Simulation summary

Within DD-PBE0 on HSE06 geometries, the Cl–F complex (Cl_C–F_i) in 4H-carborundum (4H polytype, charge -1, spin 1/2, on the hexagonal site of C, about C1 symmetry, nucleus: Cl with 3 Si at 2.03 to 2.53 Å and 1 F at 2.20 Å, part of the defect, 2.53 Å from the atom with the most spin) (remark: the isotropic part lacks core polarization) is found to have an a_iso(³⁵Cl) of 20.7 MHz and an anisotropic ³⁵Cl hyperfine parameter b (A∥ = a + 2b) of 2.46 MHz.
The Ca–Cl complex (Ca_Ga–Cl_O) in monoclinic gallium sesquioxide (charge +2, spin 1, on the Ga site with 4 O at a mean 1.84 Å and the O site with 3 Ga at a mean 1.91 Å, about C1 symmetry, nucleus: Cl with 2 Ga at 2.36 Å and 1 Ca at 2.60 Å, part of the defect, 3.13 Å from the atom with the most spin) was studied in PBEsol on HSE06 geometries (remark: the isotropic part lacks core polarization; in a test radical the isotropic part was over 25% off the all-electron value), where its a_iso(³⁵Cl) equals -0.10 MHz and its anisotropic ³⁵Cl hyperfine parameter b (A∥ = a + 2b) equals 0.73 MHz.